First-principles data

cubic Nb₃In (Pm3̄n, #223), Au-for-In substitution (Au_{In}), 6.25% Au substitution; r2SCAN; unit cell dimension a 5.301 Å; average of the 12 shortest interatomic distances from the doping site 2.935 Å; ΔV_atom/V_atom -0.468 %
L12 NbRu3 (Pm-3m); PBEsol; average DOS within approximately ±0.4 eV of the Fermi level 1.091 states/eV per atom
monoclinic WReS₂Se₂ (Cm, #8), 2D slab, 2-layer slab; r²SCAN+rVV10; optical absorption of the free-standing film at λ = 589 nm 8.423 %; optical absorption of the free-standing film at λ = 193 nm 25.49 %
rhombohedral Ga₃Al₄P₂As₅ (R3m, #160), neutral As antisite on the Ga site (As_{Ga}) (site 3 of 3), 56-atom supercell, referenced to the pure elements; r2SCAN; formation energy 2.45 eV
Zr3NiO (Cmcm); PBEsol+DMFT; largest persistent d-electron local moment in the paramagnet 0.035 Bohr magnetons; largest instantaneous d-shell magnetic moment 1.059 Bohr magnetons; quasiparticle mass enhancement 1.058
monoclinic Ga₂S₅ (C2/m, #12); r²SCAN+D3(BJ); density 3.360 g cm⁻³; average nearest-neighbor distance 2.269 Å; unit cell dimension a 11.91 Å; unit cell dimension b 3.551 Å; unit-cell edge length c 8.608 Å; cell angle beta (conventional cell) 125.5 °
A15 V₃Pt, Cu-for-Pt substitution (Cu_{Pt}), 1/8 substitution; HSE06; average DOS within approximately ±0.4 eV of the Fermi level 0.808 states/eV per atom
rhombohedral Pd₃Se₈ (R3̄, #148); r2SCAN; unit cell dimension a 8.880 Å; unit-cell edge length c 10.40 Å